Simulation summary

According to LDA+U, ordered Mg<sub>0.5</sub>Zn<sub>0.5</sub>O [P3m1, No. 156] (remark: doubtful: it includes the strain energy of another functional's geometry) has an energy relative to the Fmm2 structure of -15.73 meV/atom.